Simulation summary

Q: What does r²SCAN+rVV10 give for monolayer AlSe (GaSe type) on monolayer HfSe2, parallel-stacked, AbC BccB (stacking written from the bottom layer up, anion sites capitalized, lattice mismatch fully accommodated by strain) (remark: not checked against measurements)?
A: The energy relative to AbC AbbA stacking is 11.12 meV per unit cell, the vdW gap d_vdW (atomic plane to atomic plane) is 3.318 angstrom, the electrostatic potential difference (vacuum above minus vacuum below) is 30.5 mV, the ω_shear (rigid layers) is 11.6 1/cm, the interlayer breathing mode of rigid layers is 28.1 1/cm and the 2D electron density lost by the bottom layer to the top layer is -0.74 ×10¹² cm⁻².

Task: estimate the DFT (r2SCAN) result for a regular Si-Si bond with added OH near the interface of nitrided SiO2 on Si(001) (1.2 Å into the Si from interface 1) (remark: one site in one model; one charge is only metastable; a lower structure may be missing; the same calculation in HSE06 missed its lab check).
Answer: +1/-1 CTL with respect to the VBM of Si 0.83 eV

Task: estimate the r²SCAN molecular dynamics result for one impact of a neutral 5 eV H atom on amorphous SiO2 with 4.1 Si-CH3 per nm² (incident along the normal, aimed at a point 0.1 Å from the highest Si atom, on a line that passes 1.28 Å from H 1.7 Å above the top and 1.40 Å from C 0.8 Å above the top, slab at 0 K, depths below the host's highest atom, negative above it) (remark: one trajectory, not a mean; a learned potential made the glass).
Answer: distance of the incident particle from the nearest target atom 0.3 fs into the simulation 2.84 angstrom, distance of the incident particle from the nearest target atom 2.3 fs into the simulation 2.30 angstrom, distance of the incident particle from the nearest target atom 4.4 fs into the simulation 1.81 angstrom, distance of the incident particle from the nearest target atom 6.4 fs into the simulation 1.45 angstrom, distance of the incident particle from the nearest target atom 8.5 fs into the simulation 1.34 angstrom and distance of the incident particle from the nearest target atom 10.7 fs into the simulation 1.58 angstrom

Task: estimate the r²SCAN ΔSCF result for a random atom in amorphous In-Ga-Zn oxide (In:Ga:Zn = 5:1:3) (defect-free) (remark: not checked against measurements; a learned potential made the glass).
Answer: ΔEB(Ga 2p) relative to the Ga average in the defect-free film (mean of 12 sites) -0.08 eV, shift in Ga 2p core-electron binding energy (ΔCEBE) from the Ga average of the film without defects, minimum of 12 sites -0.52 eV, Ga 2p binding energy minus its mean over Ga atoms in the defect-free film, highest of 12 sites 0.34 eV, site-to-site variation (1σ) in the Ga 2p core-level shift across 12 sites 0.25 eV, ΔEB(In 3d) relative to the In average in the defect-free film (mean of 12 sites) -0.05 eV and shift in In 3d core-electron binding energy (ΔCEBE) from the In average of the film without defects, minimum of 12 sites -0.39 eV

Q: What does hybrid DFT (HSE06) give for a substitutional Mg impurity at the Ga site paired with a substitutional Mg impurity at the Ga site (Mg(Ga)–Mg(Ga)) in α-gallium nitride (charge -1, spin 1/2, about Cs symmetry, nucleus: Ga with 4 N at 1.93 to 1.96 Å, 4.96 Å from the atom with the most spin, mean of 2 alike) (remark: the isotropic part lacks core polarization)?
A: The ⁶⁹Ga principal hyperfine coupling constant (smallest in magnitude) is -4.33 MHz, the intermediate-magnitude principal value of the ⁶⁹Ga hyperfine tensor is -8.61 MHz and the gallium-69 hyperfine parameter along the principal axis of strongest coupling is -8.70 MHz.

Task: estimate the RPBE on r²SCAN+rVV10 geometries result for a shorted capacitor of polar (Pca21) Hf0.5Zr0.5O2 (001) on Ti-ended TiN(111) and under Ir(111) (8 cation planes thick, ordered alloy, rock-salt TiN and fcc Ir strained to fit the film, abrupt single-domain model, polarization counted from cubic fluorite, at the bottom electrode) (remark: the same calculation in r2SCAN+rVV10 missed its lab check; the top electrode is strained by up to 6.9%; includes any change in the interface's bonding).
Answer: change in electron barrier height on polarisation reversal (pointing away from the electrode minus towards it) 0.62 eV

Task: estimate the HSE06 at r²SCAN's lattice result for C on O's site next to Ge on Al's site in α-Al2O3 (R-3c) (charge 0, C1 symmetry).
Answer: length of the defect's C-Ge bond 1.829 angstrom

Task: estimate the ωB97M-V//ωB97X-D3(BJ) result for the gas-phase formation of Hf(CH3O)(NH2)3 and CH3OH from Hf(CH3O)2(NH2)2 and NH3 by protonolysis (remark: this method missed its lab check on transition metals' reaction enthalpies).
Answer: ΔH_rxn at 298 K 72.8 kJ/mol, Gibbs free energy of reaction at 100 °C and 1 bar 69.4 kJ/mol, Gibbs free energy of reaction at 200 °C and 1 bar 67.5 kJ/mol, Gibbs free energy of reaction at 300 °C and 1 bar 65.3 kJ/mol and Gibbs free energy of reaction at 400 °C and 1 bar 62.9 kJ/mol

Q: What does r²SCAN on HSE06 geometries give for a substitutional Ti impurity at the Al site paired with the H interstitial (Ti(Al)–H(i)) in wurtzite aluminum nitride (charge +1, spin 1/2, about Cs symmetry, nucleus: Al with 4 N at 1.86 to 1.98 Å and 1 H at 2.08 Å, 3.07 Å from the atom with the most spin) (remark: this charge is never the stable one; the isotropic part lacks core polarization)?
A: The isotropic ²⁷Al HFCC is 8.16 MHz and the b(²⁷Al) = (A∥ − A_iso)/2 is 0.41 MHz.

Task: estimate the PBEsol (partly with r²SCAN force constants) + T-matrix and Boltzmann transport result for a substitutional As impurity at the Hf site (As(Hf)) in baddeleyite-type hafnium oxide (charge state +1, free-carrier scattering neglected, directionally averaged) (remark: the same calculation in r2SCAN missed its lab check on dopants that give free carriers; the defect's scattering is probably a little low; the host's anharmonic force constants fit less well than usual).
Answer: 300 K lattice thermal conductivity at a defect density of 1E17 cm-3 13.1 W/m·K, phononic thermal conductivity at 300 K with 1 × 10¹⁸ defects per cubic centimeter 13.1 W/m·K, lattice thermal conductivity κl (300 K, 1e19 defects/cm³) 12.9 W/m·K, 300 K lattice thermal conductivity at a defect density of 1E20 cm-3 11.2 W/m·K and κ_lat(300 K) at a defect concentration of 1×10²¹ cm⁻³ 6.55 W/m·K

Task: estimate the hybrid DFT (HSE06) result for a substitutional Nb impurity at the Zr site paired with a substitutional Si impurity at the Zr site (Nb(Zr)–Si(Zr)) in monoclinic zirconia (charge 0, spin 1/2, about C1 symmetry, nucleus: Si with 4 O at 1.64 to 1.72 Å, part of the defect, 3.8 Å from the atom with the most spin).
Answer: net spin within the atom's Voronoi cell 0.001 electrons

Task: estimate the DD-r²SCAN result for a substitutional Ge impurity at the Hf site (Ge(Hf)) in ordered Hf0.5Zr0.5O2 (Pc, monoclinic) (spin magnetic moments of 1 and 0 μB in charge states -1 and -2, respectively) (remark: one charge is never the lowest (negative U); such values missed their lab check).
Answer: Eem for electron capture at q = -1 (vertical, if radiative) 0.94 eV and vertical photoionization energy for electron emission from charge state -2 3.55 eV

Task: estimate the DFT (r2SCAN) result for a substitutional Pd impurity at the Ir site (Pd(Ir)) in iridium oxide (IrO2) (P42/mnm, tetragonal) (remark: not checked against measurements).
Answer: defect formation energy of dissolved Pd, chemical potentials fixed by bulk Pd and bulk Ir 1.48 eV

Q: What does RPBE//rev-vdW-DF2 give for CH3NCH2 adsorbed on the Co/Si-terminated CoSi2(110) surface (remark: the same calculation in rev-vdW-DF2 missed its lab check)?
A: The E_ads (negative if bound) is -1.13 eV and the formation energy relative to CH4(g), NH3(g) and H2(g) is 2.19 eV.

Q: What does binary-encounter-Bethe (BEB) theory on Hartree-Fock orbitals with an ωB97M-V threshold give for gaseous As(NH2)(NHtBu)2 (name: aminobis(tert-butylamino)arsine) (remark: not checked against measurements)?
A: The total ionization cross section at an incident electron energy of 50 eV is 29.4 Å², the total ionization cross section at an incident electron energy of 70 eV is 31.4 Å², the total ionization cross section at an incident electron energy of 100 eV is 30.6 Å², the total ionization cross section at an incident electron energy of 200 eV is 24.4 Å², the total ionization cross section at an incident electron energy of 500 eV is 14.3 Å² and the total ionization cross section at an incident electron energy of 1000 eV is 8.64 Å².

Q: What does hybrid DFT (HSE06) give for Zn on Si's site next to interstitial Cr in diamond cubic Si (Fd-3m) (charge 0, spin 2, about Cs symmetry, nucleus: Zn with 4 Si at 2.28 to 2.53 Å and 1 Cr at 2.45 Å, part of the defect, 2.45 Å from the atom with the most spin)?
A: The ⁶⁷Zn quadrupolar coupling constant CQ is -37.8 MHz, the electric field gradient asymmetry parameter is 0.77, the net spin within the atom's Voronoi cell is -0.037 electrons, the spin-up minus spin-down s occupation in the atom's PAW sphere is -0.003 electrons, the p-projected spin magnetization within the atom's PAW sphere is -0.027 electrons and the d-projected spin magnetization within the atom's PAW sphere is 0.005 electrons.

Task: estimate the optB88-vdW//rev-vdW-DF2 result for IrCl(CO)3 adsorbed on Si-terminated IrSi(011) (axes b < a < c) precovered with 7.6 CH3 per nm² (1.57 nm² cell) (remark: the same calculation in rev-vdW-DF2 missed its lab check on clean surfaces; an adsorbed state may be short-lived).
Answer: E_ads (negative if bound) -0.67 eV

Task: estimate the LAK on r²SCAN geometries result for a Ga atom (bonded to 4 O; 3.46 Å from the defect) at an O vacancy holding one H (charge -1; as H on metal; the missing O was bonded to 3 Ga; nearest metals Ga at 1.5 Å, Ga at 1.7 Å, Ga at 2.0 Å, Ga at 3.1 Å and Ga at 3.3 Å) in Ga2O3 with an amorphous structure (remark: such values missed their lab check; a learned potential made the glass; metals trap two of the electrons; the sign means little, as η is near 1).
Answer: ⁷¹Ga quadrupole coupling C_Q (eQV_zz/h) -18.0 MHz

Q: What does rev-vdW-DF2//r²SCAN+rVV10 give for the reaction Al-N-H* + Ti(NMe2)4 → Al-N-Ti(NMe2)3* + HNMe2 (next cycle's ligand exchange; following N-H* + AlMe3 → N-AlMe2* + CH4 and then N-AlMe2* + NH3 → N-AlMe(NH2)* + CH4 and then N-AlMe(NH2)* + NH3 → N-Al(NH2)2* + CH4; the grafted Al is bonded to one N and two NH2 of the surface) on β-Si3N4(0001) slab with 6.0 NH2 and 6.0 NH surface sites per nm² (A_cell = 1.50 nm²) (remark: r2SCAN+rVV10 missed its lab check on barriers)?
A: The intrinsic activation energy (adsorbed state to transition state) is 0.63 eV, the ΔE‡ relative to separated reactants is -0.06 eV, the reverse barrier height measured from the adsorbed product state is 0.57 eV and the effective activation barrier E_eff (maximum height of any state above any preceding state, desorption included) is 0.63 eV.

Task: estimate the DFT (r2SCAN) result for the Ru interstitial (Ru(i)) in ZB gallium arsenide (spin magnetic moments of 1 and 2 μB in charge states +1 and 0, respectively).
Answer: configuration-coordinate difference ΔQ between the q = +1 and q = 0 equilibrium geometries 2.83 amu^½ Å and peak atomic displacement for the +1/0 charge-state pair 0.08 angstrom

Task: estimate the PBEsol on r²SCAN geometries result for Pt diffusion via vacancies in dimolybdenum carbide (Mo2C) (Pbcn, orthorhombic) (replacing molybdenum, paired with a molybdenum vacancy, axes a < c < b, rich limits from the pure elements or spontaneous vacancy formation, competing compounds not considered) (remark: the same calculation in r2SCAN missed its lab check; diffusion in real samples may be far faster).
Answer: activation energy for diffusion including vacancy formation in the molybdenum-rich limit 5.32 eV and activation energy for diffusion including vacancy formation in the carbon-rich limit 5.02 eV

Task: estimate the TASK on r²SCAN geometries result for 3C-SiC:Ti (F-43m, [Ti] = 3.0×10²¹ cm⁻³, 6.25% of C sites) (neutral dopants in a periodic supercell, lattice constants fixed at the undoped r2SCAN values, 3m site symmetry, without SOC) (remark: not checked against measurements).
Answer: ratio of free-carrier concentration in the host bands to dopant concentration 0.00

Task: estimate the PBEsol on r²SCAN geometries result for Pt diffusion via vacancies in niobium trialuminide (NbAl3) (I4/mmm, tetragonal) (replacing aluminum, with an aluminum-site vacancy as its partner) (remark: not checked against measurements; activation energies built on it missed their lab check).
Answer: activation energy for migration in three dimensions 2.17 eV and highest transition-state energy among the impurity hops, referenced to the ground-state impurity–vacancy complex 2.17 eV

Q: What does rev-vdW-DF2//r²SCAN+rVV10 give for the etch step (*Ge)2(*GeH)GeH + F2(g) → (*Ge)2(*GeH)GeF + HF(g) (F2 replacing H) on H/Ge(100)-(2×1) with H-Ge-Ge-H dimers (A_cell = 1.28 nm²) (remark: not checked against measurements)?
A: The energy of the separated products relative to the separated reactants is -5.82 eV.